When Sc4InN5 (Immm) (+1.2% uniaxial strain along [001]) is calculated with r2SCAN meta-GGA, the lattice constant a is 3.215 angstrom, the b-axis length is 4.527 angstrom, the length of lattice vector c is 16.22 angstrom, the density is 5.131 g/cm3, the nearest-neighbor distance averaged over all atoms is 2.249 angstrom and the distance from nitrogen to the closest atom in its first coordination shell is 2.229 angstrom.
We ran rev-vdW-DF2 on AlB2P3 (Cmcm) (at 1 GPa) and found that its lattice constant a is 3.376 angstrom, its b-axis length is 18.30 angstrom, its length of lattice vector c is 6.706 angstrom, its density is 2.269 g/cm3, its nearest-neighbor distance averaged over all atoms is 1.914 angstrom and its distance from boron to the closest atom in its first coordination shell is 1.845 angstrom.
We ran PBE+U on Ga1 Gd1 Pd1 (Pbcm) and found that its lattice constant a is 5.487 angstrom, its b-axis length is 7.955 angstrom and its length of lattice vector c is 5.639 angstrom.
When Ge6 Ir7 Mn4 (Im3̄m) is calculated with GGA-PBE, the lattice constant a is 8.064 angstrom.
We ran GGA-PBE on Al1 Ti1 (Pmmm) (P4/mmm site ordering) and found that its lattice constant a is 2.821 angstrom, its b-axis length is 4.071 angstrom, its length of lattice vector c is 8.482 angstrom, its density is 3.829 g/cm3 and its nearest-neighbor distance averaged over all atoms is 2.821 angstrom. When Al1 Ti1 (P4/mmm) is measured, the density is 3.8 g/cm³ (given as specific gravity).
When ordered Sc₀.₅Al₀.₅N (I4₁/amd) (+1.6% biaxial strain parallel to (001)) is calculated with GGA-PBEsol, the lattice constant a is 4.419 angstrom, the length of lattice vector c is 8.284 angstrom, the density is 4.104 g/cm3, the nearest-neighbor distance averaged over all atoms is 2.023 angstrom, the distance from nitrogen to the closest atom in its first coordination shell is 1.976 angstrom and the maximum first-shell bond length around nitrogen is 2.212 angstrom.
When ordered Ta₀.₅Nb₀.₅Ir (P4/mmm) is calculated with GGA-PBEsol, the lattice constant a is 2.847 angstrom, the length of lattice vector c is 7.695 angstrom, the density is 17.52 g/cm3, the nearest-neighbor distance averaged over all atoms is 2.781 angstrom, the distance from tantalum to the closest atom in its first coordination shell is 2.777 angstrom and the maximum first-shell bond length around tantalum is 2.847 angstrom.
When S1 Zn1 (P6₃mc) (+2% biaxial strain parallel to (0001)) is calculated with GGA-PBEsol, the lattice constant a is 3.864 angstrom, the length of lattice vector c is 61.14 angstrom, the density is 4.093 g/cm3, the nearest-neighbor distance averaged over all atoms is 2.327 angstrom, the distance from sulfur to the closest atom in its first coordination shell is 2.326 angstrom and the maximum first-shell bond length around sulfur is 2.349 angstrom. Experiment gives unstrained S1 Zn1 (phase not stated) a density of 4.09 g/cm³ (Irtran 2).